| Crystal | Symmetry | Theory | Magnetic moment [μB/atom] | measured |
|---|---|---|---|---|
| Mg8Hg3CdS12 | P1 | r²SCANh | 0.00 | - |
| Co2TiSn | P4/mmm | r2SCAN meta-GGA | 0.00 | Co2TiSn (full Heusler, Fm-3m): saturation moment per atom = 0.49 μB |
| Li15CuTa16O48 | P-1 | r²SCANh | 0.00 | - |
| VCuAl2 | P4/mmm | r²SCAN+rVV10 | 0.00 | - |